First-principles data

amorphous Al58Si25Ti11La6 oxide by r2SCAN+rVV10 (remark: a learned potential made the glass; this method failed its lab check; its conductivities tend to be low) => 100 K thermal conductivity by the Allen-Feldman (AF) method 0.466 W m⁻¹ K⁻¹, 150 K thermal conductivity by the Allen-Feldman (AF) method 0.701 W m⁻¹ K⁻¹, 200 K thermal conductivity by the Allen-Feldman (AF) method 0.877 W m⁻¹ K⁻¹, 250 K thermal conductivity by the Allen-Feldman (AF) method 1.01 W m⁻¹ K⁻¹, 400 K thermal conductivity by the Allen-Feldman (AF) method 1.22 W m⁻¹ K⁻¹, 500 K thermal conductivity by the Allen-Feldman (AF) method 1.30 W m⁻¹ K⁻¹
melt-quenched amorphous Zr0.53Sr0.47O1.17N0.24 by r2SCAN+rVV10 (remark: a learned potential made the glass; this method failed its lab check; its conductivities tend to be low) => 600 K thermal conductivity by the Allen-Feldman (AF) method 0.822 W m⁻¹ K⁻¹
melt-quenched amorphous Al2O3-HfO2 (41.8 mol% Al2O3, balance HfO2) by r2SCAN+rVV10 (remark: a learned potential made the glass; this method failed its lab check; its conductivities tend to be low) => 600 K thermal conductivity by the Allen-Feldman (AF) method 1.20 W m⁻¹ K⁻¹
melt-quenched amorphous La2O3-Al2O3-Ta2O5 (40 mol% Al2O3 and 5 mol% Ta2O5, balance La2O3) by r2SCAN+rVV10 (remark: a learned potential made the glass; this method failed its lab check; its conductivities tend to be low) => 600 K thermal conductivity by the Allen-Feldman (AF) method 0.871 W m⁻¹ K⁻¹
amorphous Nb38Ti28W18Zr16 oxide by r2SCAN+rVV10 (remark: a learned potential made the glass; this method failed its lab check; its conductivities tend to be low) => 600 K thermal conductivity by the Allen-Feldman (AF) method 0.881 W m⁻¹ K⁻¹
melt-quenched amorphous Hf0.67La0.33ON0.56 by r2SCAN+rVV10 (remark: a learned potential made the glass; this method failed its lab check; its conductivities tend to be low) => 600 K thermal conductivity by the Allen-Feldman (AF) method 0.867 W m⁻¹ K⁻¹
melt-quenched amorphous Si–N–H (30 at.% Si, 30 at.% N and 40 at.% H, ρ = 2.188 g/cm³) by r2SCAN+rVV10 (remark: a learned potential made the glass; this method failed its lab check; its conductivities tend to be low) => 600 K thermal conductivity by the Allen-Feldman (AF) method 0.945 W m⁻¹ K⁻¹
melt-quenched amorphous Se76Sb17Ga7 by r2SCAN+rVV10 (remark: a learned potential made the glass; this method failed its lab check; its conductivities tend to be low) => 100 K thermal conductivity by the Allen-Feldman (AF) method 0.136 W m⁻¹ K⁻¹, 150 K thermal conductivity by the Allen-Feldman (AF) method 0.143 W m⁻¹ K⁻¹, 200 K thermal conductivity by the Allen-Feldman (AF) method 0.145 W m⁻¹ K⁻¹, 250 K thermal conductivity by the Allen-Feldman (AF) method 0.147 W m⁻¹ K⁻¹, 400 K thermal conductivity by the Allen-Feldman (AF) method 0.148 W m⁻¹ K⁻¹, 500 K thermal conductivity by the Allen-Feldman (AF) method 0.149 W m⁻¹ K⁻¹
melt-quenched amorphous Se83Ga17 by r2SCAN+rVV10 (remark: a learned potential made the glass; this method failed its lab check; its conductivities tend to be low) => 600 K thermal conductivity by the Allen-Feldman (AF) method 0.147 W m⁻¹ K⁻¹
melt-quenched amorphous Sn0.56Ga0.23In0.21O1.78 by r2SCAN+rVV10 (remark: a learned potential made the glass; this method failed its lab check; its conductivities tend to be low) => 100 K thermal conductivity by the Allen-Feldman (AF) method 0.424 W m⁻¹ K⁻¹, 150 K thermal conductivity by the Allen-Feldman (AF) method 0.563 W m⁻¹ K⁻¹, 200 K thermal conductivity by the Allen-Feldman (AF) method 0.662 W m⁻¹ K⁻¹, 250 K thermal conductivity by the Allen-Feldman (AF) method 0.731 W m⁻¹ K⁻¹, 400 K thermal conductivity by the Allen-Feldman (AF) method 0.841 W m⁻¹ K⁻¹, 500 K thermal conductivity by the Allen-Feldman (AF) method 0.874 W m⁻¹ K⁻¹
melt-quenched amorphous Ta2O5-Nb2O5-Bi2O3-GeO2 (19.8 mol% GeO2, 15.3 mol% Nb2O5 and 9.9 mol% Bi2O3, balance Ta2O5) by r2SCAN+rVV10 (remark: a learned potential made the glass; this method failed its lab check; its conductivities tend to be low) => 100 K thermal conductivity by the Allen-Feldman (AF) method 0.343 W m⁻¹ K⁻¹, 150 K thermal conductivity by the Allen-Feldman (AF) method 0.458 W m⁻¹ K⁻¹, 200 K thermal conductivity by the Allen-Feldman (AF) method 0.539 W m⁻¹ K⁻¹, 250 K thermal conductivity by the Allen-Feldman (AF) method 0.598 W m⁻¹ K⁻¹, 400 K thermal conductivity by the Allen-Feldman (AF) method 0.700 W m⁻¹ K⁻¹, 500 K thermal conductivity by the Allen-Feldman (AF) method 0.734 W m⁻¹ K⁻¹
melt-quenched amorphous Hf0.64La0.36O1.15N0.45 by r2SCAN+rVV10 (remark: a learned potential made the glass; this method failed its lab check; its conductivities tend to be low) => 600 K thermal conductivity by the Allen-Feldman (AF) method 0.848 W m⁻¹ K⁻¹
melt-quenched amorphous Se44Si32As24 by r2SCAN+rVV10 (remark: a learned potential made the glass; this method failed its lab check; its conductivities tend to be low) => 100 K thermal conductivity by the Allen-Feldman (AF) method 0.135 W m⁻¹ K⁻¹, 150 K thermal conductivity by the Allen-Feldman (AF) method 0.148 W m⁻¹ K⁻¹, 200 K thermal conductivity by the Allen-Feldman (AF) method 0.156 W m⁻¹ K⁻¹, 250 K thermal conductivity by the Allen-Feldman (AF) method 0.161 W m⁻¹ K⁻¹, 400 K thermal conductivity by the Allen-Feldman (AF) method 0.167 W m⁻¹ K⁻¹, 500 K thermal conductivity by the Allen-Feldman (AF) method 0.169 W m⁻¹ K⁻¹
melt-quenched amorphous TiO2-Al2O3-ZrO2-SiO2 (19.8 mol% ZrO2, 9.9 mol% Al2O3 and 5.5 mol% SiO2, balance TiO2) by r2SCAN+rVV10 (remark: a learned potential made the glass; this method failed its lab check; its conductivities tend to be low) => 600 K thermal conductivity by the Allen-Feldman (AF) method 1.36 W m⁻¹ K⁻¹
melt-quenched amorphous MgO-doped Ga2O3 (9.5 mol% MgO) by r2SCAN+rVV10 (remark: a learned potential made the glass; this method failed its lab check; its conductivities tend to be low) => 600 K thermal conductivity by the Allen-Feldman (AF) method 1.03 W m⁻¹ K⁻¹
amorphous Si59Mg28Zr8Y5 oxynitride with 15% N by r2SCAN+rVV10 (remark: a learned potential made the glass; this method failed its lab check; its conductivities tend to be low) => 100 K thermal conductivity by the Allen-Feldman (AF) method 0.457 W m⁻¹ K⁻¹, 150 K thermal conductivity by the Allen-Feldman (AF) method 0.658 W m⁻¹ K⁻¹, 200 K thermal conductivity by the Allen-Feldman (AF) method 0.798 W m⁻¹ K⁻¹, 250 K thermal conductivity by the Allen-Feldman (AF) method 0.897 W m⁻¹ K⁻¹, 400 K thermal conductivity by the Allen-Feldman (AF) method 1.06 W m⁻¹ K⁻¹, 500 K thermal conductivity by the Allen-Feldman (AF) method 1.12 W m⁻¹ K⁻¹